We ran r2SCAN ΔSCF on HSE06 geometries on an As atom (bonded to 3 Ga at 2.42 to 2.49 Å and 2 Hf at 2.85 Å; 1.3 Å into the GaAs from the interface) in a stack of GaAs(110) with an overlayer of HfO₂ (remark: atoms' shifts narrowly missed their lab check; one small model of the interface) and found that its arsenic 3d binding energy minus its average over the interior of the GaAs is -0.12 eV.

We ran PBEsol ΔSCF on r2SCAN geometries on a nearest-neighbor Vac_Ga–N_As pair in zinc-blende gallium arsenide (space group F4̄3m, cubic) (charge -3, atom: As with 3 Ga at 2.41 to 2.42 Å, 2.2 Å from the defect) (remark: such values missed their lab check; one k-point can split like atoms by about 0.3 eV) and found that its ΔBE(As 3d) vs. defect-free bulk is -1.23 eV.

When a nearest-neighbor Vac_Ga–Vac_As pair in CuAu-I ordered GaInAs₂ (In and Ga in alternate (001) planes (the real alloy is mostly random), charge -2, atom: As with 1 Ga at 2.42 Å and 2 In at 2.59 Å, 2.3 Å from the defect) is calculated with HSE06 ΔSCF on r2SCAN geometries (remark: such values missed their lab check; one k-point can split like atoms by about 0.3 eV), the ΔBE(As 3d) vs. defect-free bulk is -1.11 eV.

When a nearest-neighbor C_Si–As_Si pair in α-quartz silica (space group P3₂21, trigonal) (charge +1, atom: As with 4 O at 1.62 to 1.72 Å, part of the defect) is calculated with r2SCAN ΔSCF (remark: such values missed their lab check), the ΔEB(As 3d) relative to As_Si (q = +1) is -1.54 eV, the As 3d initial-state CLS vs. As_Si (q = +1) is -1.62 eV and the final-state contribution to the As 3d core-level shift relative to As on the Si site in charge state +1 is 0.08 eV.

We ran r2SCAN ΔSCF on Ti on B's site in cubic BAs (space group F-43m) (charge +1, atom: As with 4 B at 2.07 to 2.10 Å and 1 Ti at 3.19 Å, 3.2 Å from the defect) (remark: such values missed their lab check) and found that its ΔBE(As 3d) vs. defect-free bulk is 0.56 eV, its As 3d initial-state CLS vs. defect-free bulk is 0.62 eV and its final-state contribution to the As 3d core-level shift relative to the perfect crystal is -0.06 eV.

When an As atom (bonded to 1 Al at 2.47 Å, 1 As at 2.55 Å, 1 Ga at 2.55 Å and 1 In at 2.75 Å; 2.5 Å from the defect's centre; 1.1 Å into the In0.5Ga0.5As from the interface) at an As dangling bond (backed by one Al, one Ga and one In) (charge +1; 0.9 Å into the In0.5Ga0.5As from the interface) in a stack of Al2O3 on As-terminated In0.5Ga0.5As(001) is calculated with r2SCAN ΔSCF on HSE06 geometries (remark: atoms' shifts narrowly missed their lab check; one small model of the interface; the alloy is an ordered stand-in; atoms move off their sites; the defect has rebonded away from its first site), the As 3d core-level shift relative to the mean binding energy inside defect-free In₀.₅Ga₀.₅As is 0.59 eV.

When a nearest-neighbor As_Ge–As_Ge pair in germanium-I (at the measured lattice, charge 0, atom: As with 3 Ge at 2.42 Å, part of the defect) is calculated with HSE06 ΔSCF on r2SCAN geometries (remark: such values missed their lab check; one k-point can split like atoms by about 0.3 eV), the ΔEB(As 3d) relative to As_Ge (q = +1) is -1.26 eV.

We ran HSE06 ΔSCF on r2SCAN geometries on the Hᵢ defect in zinc-blende aluminum arsenide (space group F4̄3m, cubic) (charge +1, atom: As with 1 H at 1.54 Å and 3 Al at 2.48 Å, 1.5 Å from the defect) (remark: such values missed their lab check) and found that its ΔBE(As 3d) vs. defect-free bulk is 1.26 eV.

When As on Al's site in α-Al2O3 (space group R-3c) (charge -2, atom: As with 3 O at 2.00 Å, part of the defect) is calculated with r2SCAN ΔSCF (remark: such values missed their lab check), the ΔEB(As 3d) relative to As_Al (q = +2) is -6.33 eV, the As 3d initial-state CLS vs. As_Al (q = +2) is -6.83 eV and the final-state contribution to the As 3d core-level shift relative to As on the Al site in charge state +2 is 0.50 eV.

When the As_Hf defect in m-hafnium oxide (charge -1, atom: As with 3 O at 1.83 to 1.87 Å, part of the defect) is calculated with r2SCAN ΔSCF (remark: such values missed their lab check), the ΔEB(As 3d) relative to As_Hf (q = +1) is -1.82 eV, the As 3d initial-state CLS vs. As_Hf (q = +1) is -2.44 eV and the final-state contribution to the As 3d core-level shift relative to As on the Hf site in charge state +1 is 0.62 eV.

We ran HSE06 ΔSCF on r2SCAN geometries on a nearest-neighbor N_C–As_Si pair in 4H-silicon carbide (4H polytype, charge 0, on the Si site with 4 C at 1.88 to 1.89 Å and the C site with 4 Si at 1.88 to 1.90 Å, atom: As with 3 C at 1.96 to 1.98 Å, part of the defect) (remark: such values missed their lab check) and found that its ΔEB(As 3d) relative to As_Si (q = +1) is -2.18 eV.

We ran PBEsol ΔSCF on HSE06 geometries on an As atom (bonded to 2 Ga at 2.49 Å and 2 In at 2.62 Å; 9.5 Å into the In0.5Ga0.5As from the interface) in a stack of pseudomorphic In0.5Al0.5As on In0.5Ga0.5As(001) (remark: atoms' shifts narrowly missed their lab check; one small model of the interface; the alloy is an ordered stand-in) and found that its arsenic 3d binding energy minus its average over the interior of the In₀.₅Ga₀.₅As is 0.00 eV, its initial-state As 3d binding-energy shift with respect to the average line position in the In₀.₅Ga₀.₅As interior is 0.00 eV and its ΔBE(As 3d) from final-state screening (vs. In₀.₅Ga₀.₅As interior average) is 0.00 eV.

When an As atom (bonded to 4 Ga at 2.45 to 2.46 Å; 9.2 Å into the GaAs from the interface) in a stack of pseudomorphic Al₀.₂₅Ga₀.₇₅As layer on a GaAs(001) substrate is calculated with HSE06 ΔSCF (remark: atoms' shifts narrowly missed their lab check; one small model of the interface; the alloy is an ordered stand-in), the arsenic 3d binding energy minus its average over the interior of the GaAs is 0.00 eV.

We ran PBEsol ΔSCF on r2SCAN geometries on the As_O defect in β-gallium oxide (charge +1, on the O site with 3 Ga at 1.84 to 1.94 Å, atom: As with 1 O at 1.94 Å and 3 Ga at 2.28 to 2.29 Å, part of the defect) (remark: such values missed their lab check) and found that its ΔEB(As 3d) relative to As_Ga (q = +2) is -3.35 eV.

When a nearest-neighbor In_Si–As_Si pair in c-silicon (charge 0, atom: As with 3 Si at 2.39 Å and 1 In at 2.62 Å, part of the defect) is calculated with PBEsol ΔSCF on r2SCAN geometries (remark: such values missed their lab check; one k-point can split like atoms by about 0.3 eV), the ΔEB(As 3d) relative to As_Si (q = +1) is -0.71 eV.

We ran r2SCAN ΔSCF on HSE06 geometries on an As atom (bonded to 4 Ga at 2.46 Å; 9.2 Å into the GaAs from the interface) in a stack of pseudomorphic AlAs layer on a GaAs(001) substrate (remark: atoms' shifts narrowly missed their lab check; one small model of the interface) and found that its arsenic 3d binding energy minus its average over the interior of the GaAs is 0.00 eV.

We ran r2SCAN ΔSCF on the As_N defect in wurtzite aluminum nitride (charge 0, atom: As with 4 Al at 2.23 to 2.27 Å, part of the defect) (remark: such values missed their lab check) and found that its ΔEB(As 3d) relative to As_Al (q = +2) is -6.34 eV, its As 3d initial-state CLS vs. As_Al (q = +2) is -6.54 eV and its final-state contribution to the As 3d core-level shift relative to As on the Al site in charge state +2 is 0.20 eV.